Computed values

crystal & system & method & remark & log10(θ) at adsorption-desorption equilibrium for the intact molecule, 250 °C, reactions ignored \\
\hline
amorphous SiO2 with 4.1 OH per nm² & (cyclopentadienyl)tris(dimethylamido)hafnium adsorbed on a full inhibitor layer of butyltrihydroxysilane (bound by Si(nBu)(OH)3 + H* → SiC4H11O2* + H2O; 2.8 per nm²), less one molecule per cell,, 1.45 nm² cell, gas at 10 Pa & transition-state theory on optB88-vdW//r2SCAN+rVV10 & not checked against measurements; a better pose may have been missed; one patch of a glass that a learned potential made; the slab has a lower form; with estimated vibrations & -4.5 \\